Formula  Space group  Case  Functional  Remark  Result
RuZr4  P-1  -  r2SCAN meta-GGA  -  length of lattice vector a 3.312 Å; length of lattice vector b 5.830 Å; c 5.831 Å; theoretical density 7.473 g/cm3; average nearest-neighbor distance 2.824 Å; average nearest-neighbor distance around Ru (CN = 8) 2.824 Å
ordered In0.75Al0.25As  P3m1  neutral antisite In on the Al sublattice, supercell of 32 atoms  HSE06 hybrid DFT  -  computed largest energy gap near the Fermi level 0.836 eV; computed energy of the lowest unoccupied state relative to the highest occupied state 0.836 eV
YTl2InBr6  R3  Pb substituting for Tl (site 2 of 2), 1 in 6  DFT-LDA  doubtful: it includes the strain energy of another functional's geometry  substitution energy 1.38 eV
In2CuAu9  P4/mmm  Hg-for-Au substitution (site 3 of 4), 1-in-18 replacement  rMS-RPBEl  doubtful: it includes the strain energy of another functional's geometry  substitution energy 0.57 eV
In6N2PAs3  P1  C substituting for As (site 2 of 3), 1 in 6  vdW-DF-cx  doubtful: it includes the strain energy of another functional's geometry  substitution energy 2.76 eV
VBa2S4  I4/mmm  In-for-vanadium substitution, 1-in-5 replacement  PET-OMat-S (machine-learned potential)  -  substitution energy 1.52 eV
AlSc2YN4  R-3m  neutral Al-site vacancy, 32-atom simulation cell, with respect to the elemental phases  DFT-LDA  doubtful: it includes the strain energy of another functional's geometry  E_form 8.14 eV
KTlCdSnTe4  I222  (010) surface, 12.6 Å film  optB88-vdW  -  valence band maximum below the vacuum level 5.57 eV
ordered NiNb2S4Te0.5Se1.5  P1  -  PET-OMat-S (machine-learned potential)  doubtful: it includes the strain energy of another functional's geometry  formation enthalpy -0.74 eV atom⁻¹
BaBi2Al2O7  R32  As substituting for Bi, 1 in 8  HSE06 hybrid DFT  -  computed largest energy gap near the Fermi level 4.476 eV; computed energy of the lowest unoccupied state relative to the highest occupied state 4.476 eV
anti-CdCl2-type diyttrium carbide  -  -  DFT (PBEsol)  -  density of states within about 0.4 eV of the Fermi energy 0.820 states/eV per atom
Sn4HfS2Se8  P3m1  Fe-for-Sn substitution (site 2 of 4), 1-in-12 replacement  HSE06 hybrid DFT  doubtful: the run may have ended in a false, metastable or unconverged electronic or spin state  computed energy of the lowest unoccupied state relative to the highest occupied state 0.000 eV
AlB2-type YB2  P6/mmm  Na substituting for Y, 1 in 8  DFT (PBEsol)  -  substitution energy 3.27 eV
WPd4Au  Pmmm  (110) surface, 4.5 Å film  HSE06 hybrid DFT  doubtful: the average over energy may be far from the value at the Fermi level itself, and can even change the other way  density of states within about 0.2 eV of the Fermi energy 0.366 states/eV per atom
Ta2ZrSi2  P4/mbm  Hf-for-Zr substitution, 1-in-6 replacement  r²SCAN+SOC  -  substitution energy -0.09 eV
Cd5MgS4Te2  Cm  Zn-for-Cd substitution (site 3 of 5), 1-in-15 replacement  PET-OMAD-S (machine-learned potential)  -  substitution energy -0.24 eV
IrB3  P6_3/mmc  neutral B-site vacancy (4-fold site), Ir-rich limit, 32-atom supercell  MACE-MPA-0 (machine-learned potential)  -  E_form 0.50 eV
NiMg5  P4/mmm  (110) facet, 6.6 Å thick layer  MVS  doubtful  density of states within about 0.2 eV of the Fermi energy 0.489 states/eV per atom
ordered Mg0.25Zn0.25Cd0.25Hg0.25Te  I-4  -  DFT (PBEsol)  -  bulk modulus B 42 GPa
Al2S2Se  C2/m  ultrathin sheet, layer count 1  DFT-LDA  -  hole eff. mass (directional harmonic avg.) 0.404 m0
Al3Mn  -  (100) thin film, thickness ~9 Å, Zn replacing the outermost Al atoms  DFT (PBEsol)  -  total magnetic moment per atom 0.24 μB/atom
Cu2Co8NbTi  Cm  Pd-for-Cu substitution (next to 12 Co, 3 Cu and 1 Nb), 1-in-6 replacement  DFT (PBEsol)  doubtful: two programs disagree under PBEsol  net spin magnetic moment per cell 21.78 μ_B
η-carbide-type Cu3Ti3O  -  C-for-O substitution, 1-in-4 replacement  r2SCAN meta-GGA  -  density of states within about 0.4 eV of the Fermi energy 0.837 states/eV per atom
CuNi2Co  R-3m  (11-20) facet, 3.7 Å thick layer  BEEF-vdW  -  total magnetic moment per atom 0.80 μB/atom